bixbyite indium sesquioxide in Ia-3, Ag_In center, charge +1, spin 1/2, on the In site with 6 O at a mean 2.18 Å, about Ci symmetry, nucleus: In with 6 O at 2.12 to 2.26 Å, 3.34 Å from the atom with the most spin, mean of 2 alike by HSE06 (remark: the isotropic part lacks core polarization) => principal ¹¹⁵In hyperfine coupling constant of smallest magnitude -14.0 MHz, principal ¹¹⁵In hyperfine coupling constant of intermediate magnitude -14.2 MHz, largest-magnitude principal component of the indium-115 hyperfine interaction -14.3 MHz
beta-gallia, In_Ga-Ca_Ga associate, charge 0, spin 1/2, on the Ga site with 6 O at a mean 2.00 Å and the Ga site with 6 O at a mean 2.00 Å, about C1 symmetry, nucleus: In with 6 O at 2.08 to 2.21 Å, part of the defect, 5.03 Å from the atom with the most spin by HSE06 (remark: the isotropic part lacks core polarization) => principal ¹¹⁵In hyperfine coupling constant of smallest magnitude -2.23 MHz, principal ¹¹⁵In hyperfine coupling constant of intermediate magnitude -2.92 MHz, largest-magnitude principal component of the indium-115 hyperfine interaction -2.93 MHz